Simulation summary

PBEsol on r²SCAN+rVV10 geometries predicts that a free-standing (0001) film of 7 cation layers cut from wurtzite (P63mc) AlN (2×2 cell, with 3 × (OH⁻ added on the positive face and H⁺ added on the negative face), doped with 1 Lu for Al per 33 Å² cell, dopants in the outermost cation layer at the polarization's negative face) (remark: the same calculation in r2SCAN+rVV10 missed its lab check) has a Lu segregation energy relative to the film center, negative when favorable of 0.100 eV per Lu.